{"compound": "V_O with 2 added F near the a-Al2O3/a-InGaZnO4 interface", "system": "6.6 angstroms inside the InGaZnO4 (amorphous) from interface 2", "method": "HSE06", "remark": "one site in one model; a lower structure may be missing; not checked against measurements", "binding energy relative to 2 separated F interstitials 6.3 Å deep in amorphous InGaZnO4 (positive for binding), with the Fermi level at the a-InGaZnO4 VBM [eV]": 2.09, "energy gained by binding 2 separate interstitial F atoms from 6.3 Å into a-InGaZnO4 (positive if bound), EF at the middle of the a-InGaZnO4 band gap [eV]": 2.09}